DFT results

Fe15MnP64 in C2
functional: HSE06 hybrid DFT
computed band gap: 1.71 eV

MgBeSi2P4 in I-42m
functional: r2SCAN+rVV10
volume: 18.5 Å³/atom

2H-CuO2Sc in P63/mmc
functional: r2SCAN meta-GGA
density-of-states mass of the electrons: 2.27 mₑ
density-of-states mass of the holes: 19.40 mₑ
electrons' least distance to the next band, among the states near their edge: 0.38 eV
electron mass in the lightest direction: 1.08 mₑ
electron mass in the heaviest direction: 1.20 mₑ
distance from the electrons' edge to the other spin's: 0.00 eV

RuSb in Pnma, (111) surface
functional: r2SCAN+rVV10
surface energy: 1.80 J/m2

BCo4Gd in P6/mmm
functional: r2SCAN meta-GGA
magnetic moment: 0.42 μB/atom
measured: saturation moment per atom = 0.567 μB

Sc2Ti3Ge4 in P21/c
functional: r2SCAN meta-GGA
volume: 17.3 Å³/atom

In3KMg in I-4m2
functional: r2SCAN meta-GGA
volume: 29.2 Å³/atom

Sc4Se3Si in I4/mmm
functional: r2SCAN meta-GGA
density: 4.52 g/cm³
energy above competing phases: 3 meV/atom
cohesive energy: 5.17 eV/atom
states at Fermi level: 0.41 per eV per atom

Hf3O12SnSr4 in P-1, (11-2) surface
functional: r2SCAN meta-GGA
remark: perhaps lowered by a distortion
surface energy: 1.43 J/m2

MgPt5 in Cmmm, (111) surface
functional: r2SCAN meta-GGA
work function: 4.84 eV

TmAgPb in P-62m
functional: r2SCAN meta-GGA
volume: 23.8 Å³/atom

edgarbaileyite (Hg6O7Si2), (021) surface
functional: r2SCAN meta-GGA
surface energy: 0.44 J/m2